Nb5Sn3C in P6_3/mcm by SevenNet-0 (machine-learned potential) → arithmetic mean of the Voigt and Reuss shear moduli 22.61 GPa, VRH-averaged elastic modulus E 63.95 GPa, C11 152.1 GPa, C12 132.2 GPa, C13 95.70 GPa, C33 171.1 GPa
NiAs-type barium monoxide in P6_3/mmc by r²SCAN → arithmetic mean of the Voigt and Reuss shear moduli 29.88 GPa, VRH-averaged elastic modulus E 79.17 GPa, C11 115.3 GPa, C12 66.45 GPa, C13 36.16 GPa; vs experiment: BaO (rock salt, Fm-3m): shear modulus = 35.37 GPa (298 K, adiabatic, Hill average of single-crystal constants, ultrasonic pulse)
Cu2CdGeTe4 in Ama2 by MACE-MPA-0 (machine-learned potential) → arithmetic mean of the Voigt and Reuss shear moduli 11.24 GPa, VRH-averaged elastic modulus E 30.70 GPa, maximum zone-centre vibrational frequency of the computational cell 180.6 1/cm, E − E(I-42m ordering) 53.59 meV per atom, Voigt-Reuss-Hill Poisson ratio ν_VRH 0.366, longitudinal sound velocity vl (polycrystalline) 3.062 km/s
Au6PbBi in Pmm2 by PET-MAD-S 1.6 (machine-learned potential) (remark: doubtful: it relaxed to a cell whose proportions differ from the given one's by over 8%) → arithmetic mean of the Voigt and Reuss shear moduli 13.48 GPa, VRH-averaged elastic modulus E 38.44 GPa, Voigt-Reuss-Hill Poisson ratio ν_VRH 0.426, longitudinal sound velocity vl (polycrystalline) 2.595 km/s, polycrystalline transverse sound velocity 0.932 km/s, Debye temperature from elastic constants 113.6 K
ZrMoN2 in P4/mmm by MACE-MPA-0 (machine-learned potential) → arithmetic mean of the Voigt and Reuss shear moduli 91.29 GPa, VRH-averaged elastic modulus E 247.3 GPa, C11 395.7 GPa, C12 289.7 GPa, C13 155.2 GPa, C33 552.9 GPa
NbPdSi in Imma by MACE-MPA-0 (machine-learned potential) → arithmetic mean of the Voigt and Reuss shear moduli 92.54 GPa, VRH-averaged elastic modulus E 245.9 GPa, Voigt-Reuss-Hill Poisson ratio ν_VRH 0.329, longitudinal sound velocity vl (polycrystalline) 6.567 km/s, polycrystalline transverse sound velocity 3.316 km/s, Debye temperature from elastic constants 449.2 K
Y3ScO6 in R-3 by GGA-PBEsol → arithmetic mean of the Voigt and Reuss shear moduli 66.37 GPa, VRH-averaged elastic modulus E 174.3 GPa, C11 262.8 GPa, C12 96.37 GPa, C13 120.1 GPa
mercuric sulfide in R3m by SOGGA → arithmetic mean of the Voigt and Reuss shear moduli 15.52 GPa, VRH-averaged elastic modulus E 42.96 GPa, C11 84.83 GPa, C12 54.60 GPa, C13 45.92 GPa, C33 94.24 GPa